Simulation summary

CaSn₅ (101̄0) in P3̄m1, no. 164 was studied in r²SCAN, where its work function equals 4.04 eV.